DFT results

| Crystal | Space group | Functional | Remark | Magnetic moment per atom [μB/atom] |
|---|---|---|---|---|
| Sr2Cu2Ga | P-3m1 | r2SCAN meta-GGA | - | 0.0 |
| Ca2MgTl | Fm-3m | r2SCAN meta-GGA | - | 0.0 |
| antiperovskite La3InN | Pm-3m | r2SCAN meta-GGA | - | 0.0 |
| CsRbLi2O2 | Immm | r2SCAN meta-GGA | - | 0.0 |
| NaCoC4O4 | P-43m | r2SCAN meta-GGA | - | 0.0 |
| SrCd2Bi2 | P-3m1 | r2SCAN meta-GGA | - | 0.0 |
| SiH2 | C2/m | r²SCAN+rVV10 | - | 0.0 |
| CoTaTe2 | P21/c | r²SCAN+rVV10 | - | 0.0 |
| RhIrSi2 | P21/m | r2SCAN meta-GGA | the magnetic order is undecided | 0.0 |
| LiNiO2 | C2/m | r2SCAN meta-GGA | the magnetic order is undecided | 0.2 |
| tetragonal BaNi2P4 | - | r2SCAN meta-GGA | - | 0.0 |
| Zr7P6Te2 | P-3m1 | r²SCAN+rVV10 | - | 0.0 |
| 3R-AgRhO2 | - | r2SCAN meta-GGA | - | 0.0 |
| YB2C | Pmma | r2SCAN meta-GGA | - | 0.0 |
| SrBe(CO3)2 | C2 | r²SCAN+rVV10 | - | 0.0 |
| 1T'-TaTe2 | C2/m | r²SCAN+rVV10 | - | 0.0 |